| Crystal | Space group | Case | Method | Remark | Result |
|---|---|---|---|---|---|
| RuPtNi2 | P4/mmm, no. 123 | point defect Au_Pt, 1 of 8 replaced | MVS | - | D(E) averaged from about 0.4 eV below to about 0.4 eV above E_F 1.234 states/eV per atom |
| Ag7Cu2 | R-3, no. 148 | - | r2SCAN | doubtful | D(E) averaged from about 0.4 eV below to about 0.4 eV above E_F 0.232 states/eV per atom |
| Rb2WF4Cl2 | C2/m, no. 12 | point defect I_Cl, 1 of 8 replaced | optPBE-vdW | - | D(E) averaged from about 0.4 eV below to about 0.4 eV above E_F 0.758 states/eV per atom |
| LaFeIn5 | P4/mmm, no. 123 | point defect Pb_In (12-fold site), 1 of 20 replaced | HISS | not the ground state; doubtful: the cells may be in different spin or electronic states, so their differences needn't come from the stated change | D(E) averaged from about 0.4 eV below to about 0.4 eV above E_F 0.378 states/eV per atom; spin polarisation of the electronic states near the Fermi level -2.62 %; net spin magnetic moment per cell 11.32 μB; maximum local spin moment 3.025 μB |
| TaNb2Rh3 | P4/mmm | W substituting for Ta, 1 in 4 | HSE06 | - | D(E) averaged from about 0.4 eV below to about 0.4 eV above E_F 0.633 states/eV per atom |
| Nb5S2 | P-1, no. 2 | point defect V_S^{0}, 28-atom simulation cell | PBEsol | - | D(E) averaged from about 0.4 eV below to about 0.4 eV above E_F 0.733 states/eV per atom |
| La2Rh4ZnGa3 | P-4m2, no. 115 | point defect Li_Zn, 1 of 4 replaced | r2SCAN | - | D(E) averaged from about 0.4 eV below to about 0.4 eV above E_F 0.449 states/eV per atom |
| Ag5Al | P4/mmm | neutral Ag vacancy (site 2 of 3), 24-atom cell | optB86b-vdW | - | D(E) averaged from about 0.4 eV below to about 0.4 eV above E_F 0.304 states/eV per atom |
| NiAuIn4 | P4/mmm | neutral H interstitial, 24-atom cell | HSE06 | - | D(E) averaged from about 0.4 eV below to about 0.4 eV above E_F 0.297 states/eV per atom |
| A15 Ta3Sn | - | point defect Cd_Sn, with 25% cadmium | PBEsol | - | D(E) averaged from about 0.4 eV below to about 0.4 eV above E_F 1.117 states/eV per atom |
| Ba2ScSnO6 | P4/mmm, no. 123 | - | HSE06 | - | D(E) averaged from about 0.4 eV below to about 0.4 eV above E_F 0.572 states/eV per atom |
| AlB2-type manganese diboride | P6/mmm, no. 191 | vanadium incorporated on the Mn sublattice, 1 of 8 replaced | PBEsol | - | D(E) averaged from about 0.4 eV below to about 0.4 eV above E_F 0.348 states/eV per atom; spin polarisation of the electronic states near the Fermi level -20.39 %; net spin magnetic moment per cell 1.497 μB; maximum local spin moment 2.143 μB |